With rev-vdW-DF2 with HSE06 band edges, we obtain for S replacing O in low quartz (silicon(IV) oxide) (with the pure elements as reservoirs) (remark: not checked against measurements) an E<sub>form</sub> (E<sub>F</sub> at midgap) of 4.03 eV and a favoured charge state with the Fermi energy at the middle of the band gap of 0.00 e.
With HSE06 on r2SCAN+rVV10 geometries, we obtain for polar o-ZrO<sub>2</sub> with 3.12% of the cations replaced by Ca and 1.56% of the O sites left vacant as compensation ((001) film at +1% biaxial strain, one quasi-random Zr31CaO63 cell, uniform polarization reversal through the tetragonal structure) a calculated E<sub>gap</sub> (at the transition state) of 5.41 eV.
With HSE06 on r2SCAN geometries, we obtain for an In atom (bonded to 5 O and 1 H; to 6 O without the defect; 1.92 Å from the defect) at an O vacancy holding one H (charge -1; as H on metal; the missing O was bonded to 1 In, 2 Ga and 1 Zn; nearest metals Ga at 1.7 Å, Ga at 1.7 Å, Zn at 1.9 Å, In at 2.6 Å and Ga at 3.2 Å) in amorphous In-Ga-Zn-O (In:Ga:Zn = 1:3:6) (remark: such values missed their lab check, which had only other elements; a learned potential made the glass; metals trap two of the electrons, and in HSE06 such forms are almost never as stable as charge +1) a ¹¹⁵In C_Q of -251 MHz.
With RPBE ΔSCF on r2SCAN+rVV10 geometries, we obtain for a Ni atom (bonded to 2 O and 2 N) of gaseous bis(1-dimethylamino-2-propoxo)nickel (Ni(dmap)2) (isolated molecule) (remark: its lab check passed, but lacked some of these elements; functionals disagree widely; less sure for a transition metal in a compound) an E<sub>B</sub>(Ni 2p3/2) − E<sub>B</sub>(Ni 2p3/2 of Ni bonded to 4 C in gas-phase Ni(CO)<sub>4</sub>) of -3.02 eV.
Calculations on a Ga atom (bonded to 4 O; to 5 O without the defect; 2.29 Å from the defect) at an O vacancy (charge +2; the missing O was bonded to 2 In and 1 Ga; nearest metals In at 2.2 Å, In at 2.2 Å, Ga at 2.3 Å, Ga at 3.5 Å and Ga at 3.5 Å) in a-In-Ga-O (cation ratio In:Ga = 1:1) with r2SCAN (remark: such values missed their lab check; a learned potential made the glass) yield a gallium-71 quadrupolar coupling C_Q of -16.2 MHz and an asymmetry parameter of the nuclear quadrupole interaction of 0.26.
With r2SCAN+rVV10, we obtain for wurtzite GaN doped with 8.33% Lu on the cation sites ((0001) film at -3% biaxial strain, one quasi-random Ga44Lu4N48 cell) (remark: not checked against measurements) a c-axis longitudinal acoustic velocity with piezoelectric stiffening of 7.75 km/s.
With PBE0-D3(BJ), we obtain for the gas-phase reaction Si(CH2tBu)Cl3 → SiCl3 + CH2tBu a Si-C bond length to the leaving ligand in the reactant of 1.855 Å, a summed Wiberg-Mayer bond order to the departing ligand of 0.87, a relaxed force constant of the breaking bond of 287 N/m, a Bader charge of the leaving ligand in the reactant of -0.61 e and a vertical bond dissociation energy, electronic energy only of 412 kJ mol⁻¹.
Calculations on gaseous SiHBr (name: bromosilylene) with ωB97X-D3(BJ) yield a zero-point energy of 0.205 eV.